AM05 gives a neutral Bi vacancy (8-fold site) in SrRuBi2 [C2/m] (32-atom cell, from the pure elements) (remark: doubtful) a formation energy of 1.11 eV.